First-principles data

| compound | system | functional | internuclear distance between the most positively charged H and the O bonded to it [Å] | ZPE [kJ mol⁻¹] | coordination number of indium |
|---|---|---|---|---|---|
| aqueous [InI2(H2O)4]⁺ | distorted octahedral, singlet | B3LYP-D4/C-PCM with no outer waters | 0.974 | 261.0 | 6 |